DFT results

dissociation of adsorbed SiCl2I into adsorbed SiCl2 and adsorbed I on the Si-terminated (021) surface of C49-TiSi2 (indexed with a < c < b) by r2SCAN+rVV10//rev-vdW-DF2 (remark: the same calculation in rev-vdW-DF2 missed its lab check; the surface itself rearranges; a bond is so stretched that an adsorbate may be little more than its pieces) → activation barrier from the adsorbed reactant 0.36 eV
precursor complex in the gas-phase ligand metathesis of MoO2Cl2 with AlH(CH3)2 giving MoH(O)2Cl and Al(CH3)2Cl, singlet by PW6B95-D3(BJ)//ωB97X-D3(BJ) (remark: not checked against measurements) → enthalpy at 298 K relative to the separated reactants -84.7 kJ/mol
Cu in Fm-3m, cleavage through a sheet of Pd on Cu sites in the (111) plane, 4.52 Pd per nm² or 1 per 4 primitive cells of the plane, neutral cell, cut between atomic planes 2.06 Å apart by r2SCAN+rVV10 on r2SCAN geometries (remark: not checked against measurements) → relaxed work of separation (both faces together) 3.64 J/m²
acac-release step BHOC(CH3)(CHC(CH3)(O))* ⟶ acac* + BH* at the Ru(10-11) surface, acac: acetylacetonate by rev-vdW-DF2 (remark: not checked against measurements) → reaction energy (each species adsorbed separately) -0.41 eV